Simulation summary

We ran PBE+D3(BJ) on CdZnCl$_4$ (No. 12) (strained +1.5% in shear between [010] and [001]) and found that its mean NN distance is 2.502 Å, its shortest Cd–X distance (X in the first shell) is 2.614 Å and its maximum first-shell bond length around cadmium is 2.639 Å.

We ran DFT (PBEsol) on TaNb2P3 (Cm) (-3% uniaxial strain along [010]) and found that its maximum first-shell bond length around niobium is 2.524 Å and its average lateral strain is 1.013 %.

We ran DFT (PBE) on ScInAlN$_3$ (No. 156) ((10$\bar{1}$0) biaxial strain, ε = -1.5%) and found that its m$_e$* is 0.53 m0.

When Mn$_6$GaSn (No. 187) is calculated with r2SCAN meta-GGA, the net magnetization is 1.56 μ_B/atom.